Computed values

CsCdAs (space group P-6m2)
functional: r²SCAN
formation energy: -0.53 eV per atom

Ir2Se2BrCl (space group P2/m, No. 10)
functional: r2SCAN+rVV10
formation energy: -0.44 eV per atom

Mn2Al2O7 (space group C2/m, No. 12)
functional: r2SCAN+U
formation energy: -2.45 eV per atom

KNaGe2H6 (space group Cm)
functional: r²SCAN
formation energy: -0.13 eV per atom

Ag5PS4Cl2 (space group Amm2)
functional: GGA-PBE
formation energy: -0.29 eV per atom

Ba3SrNd2Zn12 (space group Imm2)
functional: r²SCAN
formation energy: -0.30 eV per atom

Cu2ZnSiTe4 (space group I-42m, No. 121)
functional: HSE06+D3
formation energy: -0.23 eV per atom

BeBON (space group R3m, No. 160)
functional: r²SCAN
formation energy: -2.03 eV per atom

Li2Mo3Se4 (space group P1, No. 1)
functional: r²SCAN
formation energy: -0.90 eV per atom

SrLaCrTcO6 (space group R3, No. 146)
functional: r²SCAN
formation energy: -2.79 eV per atom

SrPbMnO4 (space group I4mm, No. 107)
functional: r2SCAN+rVV10
formation energy: -2.21 eV per atom

(CNCl)(CO2)2 (space group P3m1)
functional: r2SCAN+D4
formation energy: -0.79 eV per atom